DFT results

| compound | symmetry | functional | depth of the self-trapped hole's level [eV] | hole self-trapping energy [eV] |
|---|---|---|---|---|
| Al2CaO6Th | No. 11 | DFT-r2SCAN | 1.35 | 0.43 |
| K2La(NO3)5·2H2O | No. 43 | DFT-r2SCAN | 2.99 | 1.36 |